Simulation summary

[MS2] LuNi2Si2 (I4/mmm, no. 139), on the lattice of HfNi2Si2: density of states within about 0.2 eV of the Fermi level = 0.725 states/eV per atom
[WC] SbScSeTe2, 2D sheet (remark: doubtful): electron affinity = 5.0 eV
[DFT-LDA] C3O8Sn (C2/m, no. 12) (remark: doubtful): hole mass (harmonic mean over directions) = 0.621 m_e
[DFT (PBE)] N2TaW (Imm2, no. 44): lattice constant a = 2.924 Å, lattice constant b = 5.777 Å, lattice constant c = 5.041 Å, density = 15.32 g/cm³, mean distance to the nearest neighbour = 2.207 Å, shortest distance from Ta to its first shell of neighbours = 2.213 Å
[PBE+D3(BJ)] Se7TeW4 (P3m1, no. 156), +2% biaxial strain in the (0001) plane: mean electron mass = 0.47 electron masses
[DFT-LDA] Hf2S4Se2V, 2D sheet: density of states within about 0.2 eV of the Fermi level = 0.506 states/eV per atom, spin polarisation near the Fermi level = 88.74 %, largest spin moment on one atom = 1.019 μB
[DFT (PBE)] Ge2NiPt2 (Amm2, no. 38), -0.5% uniaxial strain along [100]: longest distance from Ge to its first shell of neighbours = 2.750 Å, mean transverse strain = 0.262 %
[MACE-MPA-0 (machine-learned potential)] GeO4Sn (Cmmm, no. 65): bulk modulus = 190 GPa
[DFT (PBE)] GeO6Si2 (C2, no. 5), -2.25% biaxial strain in the (100) plane: energy relative to the unstrained cell = 4.095 meV/atom, mean in-plane stress, positive in tension = -1.970 GPa
[DFT (r2SCAN)] GdLuO3 (P3m1, no. 156): net moment = 1.4 μB per atom
[DFT (PBE)] AgI5Li4 (R-3m, no. 166): theoretical band gap = 2.6 eV
[rev-vdW-DF2] Rh2Y (Fd-3m, no. 227), -2.25% biaxial strain in the (001) plane (remark: doubtful: the k-mesh, or the interpolation on it, may be too coarse): density of states within about 0.2 eV of the Fermi level = 0.545 states/eV per atom
[DFT (PBEsol)] zinc-blende copper(I) chloride (F-43m, no. 216): bulk modulus = 64 GPa [experimental value: bulk modulus 39.3 GPa (sphalerite)]
[DFT (PBEsol)] In2TeSe, sheet (remark: doubtful): ionization potential = 5.3 eV
[DFT (r2SCAN)] MgO4Sc2 (I4/mmm, no. 139): energy of formation = -3.2 eV per atom
[WC] CuNi7 (Fm-3m): net moment = 0.5 μB per atom